DFT results

When Ba2RhZnN in P4/mmm, #123 is calculated with r2SCAN+rVV10, the volume is 25 Å³ per atom.